| compound | system | functional | remark | E_des of the gaseous product [eV] |
|---|---|---|---|---|
| hydroxylated α-cristobalite SiO2(101) with 4.9 single silanols per nm² | reaction O-H* + SiMe2(NMe2)2 → O-SiMe2(NMe2)* + HNMe2 (first ligand exchange), lateral cell area of 1.63 nm² | RPBE//r2SCAN+rVV10 | not checked against measurements; includes a rearrangement after desorption; the by-product is still bonded | -1.50 |